Simulation summary

Within ωB97M(2)//PBE0-D3(BJ), the gas-phase reaction AsH2Me → AsH2 + Me is found to have a bond dissociation enthalpy at 298 K of 269.5 kJ/mol.
Within r2SCAN+rVV10 + spin-orbit coupling, Sc adatom on free-standing monolayer 2H-WS₂ (remark: such values missed their lab check) is found to have a (2+/+) thermodynamic transition level above the valence band edge of -0.16 eV, a (2+/+) thermodynamic transition level below the conduction band edge of 1.87 eV, a (+2/+1) transition level referenced to vacuum of -5.88 eV, a (+/0) thermodynamic transition level above the valence band edge of 1.12 eV, a (+/0) thermodynamic transition level below the conduction band edge of 0.59 eV and a (+1/0) transition level referenced to vacuum of -4.60 eV.
Within transition-state theory on r2SCAN+rVV10, (cyclopentadienyl)tris(dimethylamido)hafnium adsorbed on a full inhibitor layer of benzotriazole (bound by benzotriazole + OH* → C6H4N3* + H2O; 2.1 per nm²) on non-crystalline SiO₂ with 4.1 surface OH groups per square nanometer (surface cell area 1.45 nm²) (remark: not checked against measurements; one patch of a glass that a learned potential made; the slab has a lower form; with estimated vibrations) is found to have an Arrhenius Ea for molecular desorption at 250 °C of 0.87 eV, a log10(A_des / s⁻¹) for molecular desorption at 250 °C of 19.1, a log10 of the rate constant for non-dissociative desorption in s⁻¹ at 150 °C of 8.8, a log10 of the rate constant for non-dissociative desorption in s⁻¹ at 250 °C of 10.8 and a log10 of the rate constant for non-dissociative desorption in s⁻¹ at 350 °C of 12.1.
the gas-phase reaction MoO(NH2)4 → MoO(NH2)3 + NH2 was studied in a collision-limit estimate on r2SCAN-D4//PBE0-D3(BJ) (remark: not checked against measurements), where its log10 of the upper limit to the high-pressure-limit rate constant (s⁻¹) at 200 °C equals -4.2, its log10 of the upper limit to the high-pressure-limit rate constant (s⁻¹) at 300 °C equals 0.0 and its log10 of the upper limit to the high-pressure-limit rate constant (s⁻¹) at 400 °C equals 2.8.
Within r2SCAN-D4//ωB97X-D3(BJ), the gas-phase ion-pair formation e⁻ + RhCp(C2H4)2 → Rh(C2H4)2⁺ + Cp⁻ + e⁻ (remark: not checked against measurements; a ground state's spin is unsure) is found to have a thermodynamic threshold energy at 0 K of 8.55 eV.
Within a collision-limit estimate on CCSD(T)//PBE0-D3(BJ), the gas-phase reaction GeH2(NMe2)2 → GeH(NMe2)2 + H (remark: not checked against measurements) is found to have a log10 of the upper limit to the high-pressure-limit rate constant (s⁻¹) at 200 °C of -20.6, a log10 of the upper limit to the high-pressure-limit rate constant (s⁻¹) at 300 °C of -14.0 and a log10 of the upper limit to the high-pressure-limit rate constant (s⁻¹) at 400 °C of -9.3.
LuNi2Si2 (I4/mmm) was studied in RPBE + Boltzmann transport (remark: the same calculation in r2SCAN missed its lab check), where its electron-phonon resistivity at 295 K along [100] equals 21.6 μΩ·cm, its electrical resistivity due to phonon scattering at 295 K, current along c equals 11.7 μΩ·cm and its orientationally averaged phonon-limited resistivity at 295 K equals 16.8 μΩ·cm.
Within HSE06 on r2SCAN geometries, a Zn atom (bonded to 4 O; 2.68 Å from the defect) at interstitial H (charge -1; as a hydroxyl; nearest metals Zn at 2.4 Å, Zn at 2.5 Å, Zn at 2.7 Å, In at 3.2 Å and Ga at 3.3 Å) in amorphous InGaZnO4 of low density (5.53 g/cm³) (remark: such values missed their lab check; a learned potential made the glass; it may ionize in a larger cell; metals trap two of the electrons, and in HSE06 such forms are almost never as stable as charge +1; includes a lasting rearrangement of the glass) is found to have a C_Q(⁶⁷Zn) of -12.4 MHz.
An O atom (bonded to 3 In and 1 Zn at 2.01 to 2.24 Å) in amorphous ternary oxide containing indium and zinc in a mole ratio of 1 to 2 (no defects, quench #2) was studied in LAK on r2SCAN geometries (remark: such values missed their lab check; a learned potential made the glass), where its oxygen-17 quadrupolar coupling C_Q equals 3.02 MHz.
Zn(acac) adsorbed on Pt(111) (acac: acetylacetonate) was studied in optB88-vdW//rev-vdW-DF2 (remark: the same calculation in rev-vdW-DF2 missed its lab check), where its formation energy w.r.t. Zn(s) + CH₄(g) + H₂O(g) + H₂(g) equals 2.96 eV.
Within HSE06 on r2SCAN geometries, an O atom (bonded to 2 In and 1 Ga; 3.91 Å from the defect) at interstitial H (charge -1; as H on metal; nearest metals Ga at 1.5 Å, In at 1.9 Å, In at 3.1 Å, Ga at 3.2 Å and Ga at 3.2 Å) in amorphous ternary oxide containing indium and gallium in a mole ratio of 1 to 1 (remark: such values missed their lab check; a learned potential made the glass; usually not the lowest form at this charge) is found to have an oxygen-17 quadrupolar coupling C_Q of 5.68 MHz.
Within RPBE on r2SCAN+rVV10 geometries, one Ga atom on free-standing monolayer 1H-MoS2 with two neighbouring empty S columns (remark: the same calculation in r2SCAN+rVV10 missed its lab check) is found to have a binding energy at the most stable site, relative to the free atom (positive = bound) of 2.10 eV, a saddle-point energy for permeation relative to the free atom of -0.34 eV, a ΔE at the most stable site, relative to an adatom on the defect-free sheet of -1.34 eV and an energy change from an adatom on the pristine sheet to the transition state for crossing the sheet of 0.42 eV.
Within ωB97X-D3(BJ), gaseous TiF4(NMe3)⁺ (doublet, in loosely held pieces, cation of: tetrafluoro(trimethylamine)titanium) is found to have an E_ZPE of 3.541 eV.
dissociative electron attachment to gas-phase InH₃(C₂H₄) producing InH₃⁻ and C₂H₄ was studied in ωB97M-V//ωB97X-D3(BJ) (remark: not checked against measurements), where its thermodynamic threshold energy at 0 K equals -0.18 eV.
Within harmonic transition-state theory on optB88-vdW//rev-vdW-DF2, the elementary step NH* + O* → OH* + N* on NiSi₂(111) with Si termination (remark: the same calculation in rev-vdW-DF2 missed its lab check on barriers; a lower minimum lies just before the saddle) is found to have a log10 of the forward rate coefficient in s⁻¹ per surface site at 200 °C, for unit coverages of the reactants of 13.0, a log10 of the forward rate coefficient in s⁻¹ per surface site at 300 °C, for unit coverages of the reactants of 13.1 and a log10 of the forward rate coefficient in s⁻¹ per surface site at 400 °C, for unit coverages of the reactants of 13.1.
Within rev-vdW-DF2, Rh(111) with subsurface interstitial N (N areal density 1.8 nm⁻², energetically preferred site in the top 2.15 Å of the solid) is found to have a N vib. freq. (fixed host, min. of 3 modes) of 580 cm⁻¹, a middle of the three vibrational frequencies of N (host atoms fixed) of 613 cm⁻¹ and a highest of three vibrational eigenfrequencies with only the N atom free to move of 614 cm⁻¹.